{"compound": "CoCu", "space_group": "P-6m2", "system": "+2.25% biaxial strain in the (10-10) plane", "method": "MACE-MPA-0 (machine-learned potential)", "E(ε) − E(0) [meV/atom]": 7.884, "half-trace of the in-plane stress tensor (compression negative) [GPa]": 4.787}
{"compound": "CdZnSSe", "space_group": "Pmc2_1", "system": "+1.2% uniaxial deformation along [010]", "method": "Stillinger-Weber (force field)", "E(ε) − E(0) [meV/atom]": 0.992, "uniaxial stress (+ tensile, − compressive) [GPa]": 1.130}
{"compound": "CdHg2ZnTe4", "space_group": "Pmm2", "system": "uniaxial strain ∥ [001]: +2.4%, transverse dimensions constant", "method": "r²SCAN", "E(ε) − E(0) [meV/atom]": 3.061, "uniaxial stress (+ tensile, − compressive) [GPa]": 1.275}
{"compound": "SnGeSi2O8", "space_group": "Immm", "system": "+2% uniaxial deformation along [100]", "method": "CHGNet 0.3.0 (machine-learned potential)", "E(ε) − E(0) [meV/atom]": 4.494, "uniaxial stress (+ tensile, − compressive) [GPa]": 7.388}
{"compound": "SrTiO3", "space_group": "R3m", "system": "+1.5% biaxial strain in the (11-20) plane", "method": "rigid-ion Morse (force field)", "remark": "doubtful", "E(ε) − E(0) [meV/atom]": 5.797, "half-trace of the in-plane stress tensor (compression negative) [GPa]": 5.010}
{"compound": "PtSe2", "system": "sheet, in-plane uniaxial ε = +2%, ⊥ shortest lattice translation", "method": "PET-OMAD-S+D3(BJ) (machine-learned potential)", "E(ε) − E(0) [meV/atom]": 2.430, "uniaxial membrane stress (negative in compression) [N/m]": 1.015}
{"compound": "Mo4S7Se", "space_group": "Cm", "system": "+1.5% uniaxial strain along [010], other dimensions held", "method": "PBE+D3(BJ)", "E(ε) − E(0) [meV/atom]": 2.418, "uniaxial stress (+ tensile, − compressive) [GPa]": 3.172}
{"compound": "Li6ZnO4", "space_group": "P4_2/nmc", "system": "(001) biaxial strain, ε∥ = +1.5%, ε⊥ = 0", "method": "PBE", "E(ε) − E(0) [meV/atom]": 2.292, "half-trace of the in-plane stress tensor (compression negative) [GPa]": 3.125}